Calculated properties

[r2SCAN+rVV10] polar Pca2₁ phase of ZrO2 with 6.25 cat.% Ge and 6.25 cat.% Sn, fully relaxed, single Zr28Ge2Sn2O64 SQS: Q_Bader(Ge), mean = 2.52 e, Q_Bader(Zr), mean = 2.69 e, Q_Bader(Sn), mean = 2.60 e, Q_Bader(O), mean = -1.34 e